DFT results

compound & space group & case & theory & remark & result \\
\hline
BaCaSi & Pnma, No. 62 & conduction-band electrons & HSE06 + spin-orbit coupling & - & highest power factor normalised by the relaxation time at 300 K 3.3 ×10¹⁰ W/(m K² s); highest power factor normalised by the relaxation time at 600 K 11 ×10¹⁰ W/(m K² s); highest power factor normalised by the relaxation time at 900 K 19 ×10¹⁰ W/(m K² s) \\
ErIr3B2 & P6/mmm, hexagonal & electron carriers & hybrid DFT (HSE06) & - & highest power factor normalised by the relaxation time at 300 K 0.65 ×10¹⁰ W/(m K² s); highest power factor normalised by the relaxation time at 600 K 2.9 ×10¹⁰ W/(m K² s); highest power factor normalised by the relaxation time at 900 K 7.4 ×10¹⁰ W/(m K² s) \\
TeZn & P6$_{3}$mc, No. 186 & p-type conduction & r²SCAN + spin-orbit coupling & - & highest power factor normalised by the relaxation time at 300 K 4.4 ×10¹⁰ W/(m K² s); highest power factor normalised by the relaxation time at 600 K 11 ×10¹⁰ W/(m K² s); highest power factor normalised by the relaxation time at 900 K 20 ×10¹⁰ W/(m K² s) \\
Ca3SiN3F & C2/c & holes & HSE06 + spin-orbit coupling & - & highest power factor normalised by the relaxation time at 300 K 9.5 ×10¹⁰ W/(m K² s); highest power factor normalised by the relaxation time at 600 K 12 ×10¹⁰ W/(m K² s) \\
rhombohedral Sb$_{2}$Te$_{3}$ & R$\bar{3}$m, No. 166 & conduction-band electrons & r²SCAN + spin-orbit coupling & The undoped crystal's own electrons and holes change the coefficient by 10 μV/K or more up to 10¹⁸ per cm³ at 300 K, up to 10¹⁹ at 600 K and up to 10²⁰ at 900 K, and the second set's often at heavier doping and lower temperature too. Those values, of which some even have their sign reversed, hang on the gap, and on giving electrons and holes the same relaxation time. r2SCAN usually makes a gap too narrow. HSE06 gives these bands a gap of 0.04 eV & highest power factor normalised by the relaxation time at 600 K 52 ×10¹⁰ W/(m K² s); highest power factor normalised by the relaxation time at 900 K 100 ×10¹⁰ W/(m K² s) \\
YPtGe2 & Immm & holes & r²SCAN + spin-orbit coupling & The undoped crystal's own electrons and holes change the coefficient by 10 μV/K or more up to 10²¹ per cm³ at 300 K, up to 10²¹ at 600 K and up to 10²¹ at 900 K, and the second set's often at heavier doping and lower temperature too. Those values hang on the overlap, and on giving electrons and holes the same relaxation time. HSE06 gives these bands no gap & highest power factor normalised by the relaxation time at 900 K 2.3 ×10¹⁰ W/(m K² s) \\
ordered SnSe$_{0.25}$S$_{0.75}$ & Pm, No. 6 & p-type conduction & HSE06 + spin-orbit coupling & - & highest power factor normalised by the relaxation time at 900 K with a Seebeck coefficient of magnitude no less than 100 microvolts per K 27 ×10¹⁰ W/(m K² s) \\
MoS$_{2}$Se$_{4}$W$_{2}$ & P3m1, No. 156 & p-type conduction & r²SCAN + spin-orbit coupling & The undoped crystal's own electrons and holes change the coefficient by 10 μV/K or more up to 10¹⁸ per cm³ at 600 K and up to 10¹⁹ at 900 K, and the second set's often at heavier doping and lower temperature too. Those values, of which some even have their sign reversed, hang on the gap, and on giving electrons and holes the same relaxation time. r2SCAN usually makes a gap too narrow. HSE06 gives these bands a gap of 0.84 eV & highest power factor normalised by the relaxation time at 600 K with a Seebeck coefficient of magnitude no less than 100 microvolts per K 9.2 ×10¹⁰ W/(m K² s) \\
Ba$_{2}$Si & Pnma, No. 62 & conduction-band electrons & r²SCAN + spin-orbit coupling & The undoped crystal's own electrons and holes change the coefficient by 10 μV/K or more up to 10¹⁸ per cm³ at 300 K, up to 10¹⁹ at 600 K and up to 10²⁰ at 900 K, and the second set's often at heavier doping and lower temperature too. Those values hang on the gap, and on giving electrons and holes the same relaxation time. r2SCAN usually makes a gap too narrow. HSE06 gives these bands a gap of 0.32 eV & highest power factor normalised by the relaxation time at 600 K 9.7 ×10¹⁰ W/(m K² s); highest power factor normalised by the relaxation time at 900 K 20 ×10¹⁰ W/(m K² s) \\
LaO$_{3}$Sc & R$\bar{3}$c, No. 167 & p-type conduction & HSE06 + spin-orbit coupling & - & highest power factor normalised by the relaxation time at 300 K 13 ×10¹⁰ W/(m K² s) \\
AlBr$_{4}$Cu & P$\bar{4}$2c, No. 112 & p-type conduction & HSE06 + spin-orbit coupling & - & highest power factor normalised by the relaxation time at 300 K 9.7 ×10¹⁰ W/(m K² s); highest power factor normalised by the relaxation time at 600 K 16 ×10¹⁰ W/(m K² s); highest power factor normalised by the relaxation time at 900 K 16 ×10¹⁰ W/(m K² s) \\
K$_{3}$O$_{7}$ScSi$_{2}$ & P6$_{3}$/mmc, No. 194 & conduction-band electrons & HSE06 + spin-orbit coupling & - & highest power factor normalised by the relaxation time at 900 K 16 ×10¹⁰ W/(m K² s) \\